First-principles data

When an O atom (bonded to 1 In, 1 Ga and 2 Zn; 3.86 Å from the defect) at interstitial H (charge -1; as H on metal; nearest metals Zn at 1.6 Å, In at 1.8 Å, Ga at 2.5 Å, Zn at 3.0 Å and In at 3.2 Å) in amorphous InGaZnO4 (cooled at 270 K/ps) is calculated with r2SCAN (remark: not checked against measurements; a learned potential made the glass; usually not the lowest form at this charge; without the cell's charged background, about 0.2 eV higher per unit of positive charge; with the core hole its sign may differ), the initial-state oxygen 1s core-electron binding energy minus its mean value in the film without defects is 0.25 eV and the change in the atom's initial-state O 1s binding energy on introducing the defect is -0.01 eV.
When an O atom (bonded to 4 In; 2.64 Å from the defect) at an O vacancy holding two H (charge 0; as two H on metals; the missing O was bonded to 3 In and 1 Zn; nearest metals Zn at 1.9 Å, In at 2.1 Å, In at 2.2 Å, In at 2.7 Å and Zn at 3.2 Å) in amorphous In-Zn-O with In:Zn = 1:1 is calculated with r2SCAN (remark: not checked against measurements; a learned potential made the glass; with the core hole its sign may differ), the initial-state oxygen 1s core-electron binding energy minus its mean value in the film without defects is -0.27 eV and the change in the atom's initial-state O 1s binding energy on introducing the defect is -0.11 eV.